First-principles data

Crystal, Symmetry, System, Functional, Remark, Surface energy [J m-2], experimental value
FeCoNi(11-20) surface, #156, 3.7 Å film, EAM (force field), -, 2.06, -
BeZnSTe(010) surface, #8, 5.8 Å film, PET-OMat-S (machine-learned potential), -, 0.27, -
HgZnO2, P3m1, "(11-20) surface, 5.1 Å film", PBE, -, 0.32, -
Sr3P4(010) surface, #43, 4.3 Å film, r2SCAN, -, 0.61, -
hcp Au(10-10) surface, #194, 20.2 Å film, PBE+D3(BJ), doubtful: it includes the strain energy of another functional's geometry, 1.36, "Au (fcc, Fm-3m): mean surface energy 1.4 J/m²"
GaPO4(100) surface, #82, 4.9 Å film, WC, doubtful: it includes the strain energy of another functional's geometry, 0.88, -
Mg2Sn2As3, R3m, "(11-20) surface, 4.0 Å film", PET-OMAD-S (machine-learned potential), -, 0.45, -
FeB-type LaSi, Pnma, "(010) surface, 10.0 Å film", r2SCAN, doubtful: it includes the strain energy of another functional's geometry, 0.87, -
CaCdS2O8(010) surface, #38, 3.5 Å film, vdW-DF2, doubtful: it includes the strain energy of another functional's geometry, 0.49, -
Ag2CO3(001) surface, #11, 4.9 Å film, LDA, doubtful: it includes the strain energy of another functional's geometry, 0.72, -
InAl2AsSb2(010) surface, #8, 8.7 Å film, PET-OMat-S+D3(BJ) (machine-learned potential), -, 0.68, -
B2 CoAl, Pm-3m, "(110) surface, 6.0 Å film", r2SCAN, -, 2.49, -
zincblende GaP(110) surface, -, 13.6 Å film, PBE, -, 0.75, "surface energy 1.9 J/m² (zinc-blende, (110) face)"
Si2CGe(11-20) surface, #156, 5.2 Å film, PET-OMAD-S (machine-learned potential), -, 0.82, -
ordered Sr0.5Ca0.5F2(11-20) surface, #166, 4.0 Å film, PET-MAD-S 1.6 (machine-learned potential), -, 0.59, -
Cs2Ni3Se4(110) surface, #69, 5.4 Å film, PBEsol+U, doubtful: it includes the strain energy of another functional's geometry, 0.65, -